formula, system, theory, remark, result
EtOH adsorbed on α-cristobalite SiO2(101) with 4.9 F per nm², "coverage 0.61 per nm², intact", r2SCAN+rVV10, not checked against measurements, E_ad (negative values indicate attraction to the surface) -0.49 eV
O₂_ads on ruthenium (101̄1), -, rev-vdW-DF2, "this method missed its lab check; some starts fell apart, so it may be short-lived", "adsorption energy, with more negative values meaning stronger binding -2.42 eV; reaction energy of formation from gaseous H₂O and gaseous H₂ 2.43 eV"
Si2H6 adsorbed on Si-terminated tetragonal MoSi2(112) precovered with 4.0 N(CH3)2 per nm², supercell area of 1.24 nm², RPBE//rev-vdW-DF2, the same calculation in rev-vdW-DF2 missed its lab check on clean surfaces, "adsorption energy, with more negative values meaning stronger binding 0.23 eV; change in adsorption energy relative to the clean surface (positive = weaker binding) 0.02 eV"
"CF₂ adsorbed on hydroxylated wurtzite ZnO(101̄0), with 3.0 terminal OH, 3.0 bridging OH and 3.0 H₂O per nm²", "non-dissociative adsorption, θ = 0.75 nm⁻²", rev-vdW-DF2//r2SCAN+rVV10, "not checked against measurements; at best metastable, as a reacted form is lower in r2SCAN+rVV10; a bond of the surface opens", E_ad (negative values indicate attraction to the surface) -1.72 eV
"OsCp2 adsorbed on hydroxylated α-Al2O3(0001), with 15.3 bridging OH per nm²", "non-dissociative adsorption, θ = 0.73 nm⁻²", r2SCAN+rVV10, not checked against measurements, E_ad (negative values indicate attraction to the surface) -0.85 eV
"HfCl₄ adsorbed on Cl-terminated Si(111), with one Cl on each top Si atom", "non-dissociative adsorption, θ = 0.87 nm⁻²", RPA+rSE@PBEsol//r2SCAN+rVV10, not checked against measurements, E_ad (negative values indicate attraction to the surface) -0.34 eV
"BuSH adsorbed on hydroxylated anatase TiO2(001), with 4.7 terminal OH per nm²", "non-dissociative adsorption, θ = 0.78 nm⁻²", RPBE-D3//r2SCAN+rVV10, not checked against measurements; the real surface's reconstruction is left out, E_ad (negative values indicate attraction to the surface) -0.84 eV
"atomic O adsorbed on TiN(111), with a full layer of NH in the places of the next N", surface concentration 1.08E14 cm-2, r2SCAN+rVV10, not checked against measurements; an idealized termination; a bond of the surface opens, E_ad (negative values indicate attraction to the surface) -5.10 eV; E(adsorbate/surface) − E(surface) − ½E(O₂) -2.27 eV